DFT results

Calculations on TiNiGe half-Heusler with rVV10 yield an electron effective mass m* of 0.92 m_e.

Calculations on the Vac_P^0 defect (site 3 of 6) in ordered Ta0.375Nb0.625P (space group #38) (32-atom cell, from the pure elements) with PET-OMat-S (machine-learned potential) yield a formation energy E_f of 4.01 eV.

With HSEsol, we obtain for the (010) face of CoIn2 (space group #70) (4.7 Å film) (remark: doubtful) an E_vac − EF of 4.28 eV.

Calculations on the (110) face of RuNi4 (space group #87) (7.9 Å film) with LDA yield a N(E) within ~0.2 eV of EF of 1.783 states/eV per atom.

With vdW-DF2, we obtain for the (010) surface of Y6C2PS3 (space group C2/m) (5.6 Å film) an E_vac − EF of 2.56 eV.

With r2SCAN, we obtain for the (100) surface of Ca5Ag (space group C2/m) (12.1 Å film) an average nearest-neighbour interatomic distance of 3.288 Å, an extent of the slab's atomic coordinates along the surface normal of 9.991 Å and a minimum nearest-neighbour distance of 3.076 Å.

With HSE06, we obtain for the (110) face of MgMnRhPt (space group #216) (4.3 Å film) a N(E) within ~0.2 eV of EF of 0.359 states/eV per atom, a spin polarisation near the Fermi level of -17.33 % and a max. atomic spin moment ms of 4.301 Bohr magnetons.

Calculations on Ni3PtSi8 (space group #221) with PBEsol yield a ΔHf of -0.45 eV per atom.

With HSE12, we obtain for the Mn_Ru defect in RuH (space group #225) (1 in 16) (remark: doubtful: the cell isn't fully relaxed) a N(E) within ~0.4 eV of EF of 0.364 states/eV per atom, a spin polarisation near the Fermi level of -13.64 %, a total spin moment ms of the cell of 2.484 Bohr magnetons and a max. atomic spin moment ms of 3.933 Bohr magnetons.

With LDA, we obtain for the (010) surface of KCNSe (space group P21/c) (3.7 Å film) an electron affinity χ of 1.87 eV.

Calculations on ordered ZrTe0.5Se0.5 (space group #38) with r2SCAN yield a N(E) within ~0.4 eV of EF of 0.438 states/eV per atom, a Voigt–Reuss–Hill shear modulus of 63.65 GPa, a modulus of elasticity (Hill average) of 159.2 GPa, an enthalpy of mixing ΔH_mix from the P63/mmc end members ZrTe and ZrSe of 38.78 meV atom⁻¹, a Poisson's ratio (Hill) of 0.251 and a longitudinal sound velocity vl (polycrystalline) of 5.120 km/s.

With HSE06, we obtain for Au8Ag3In2 (space group #65) a calculated band-gap energy of 0.00 eV.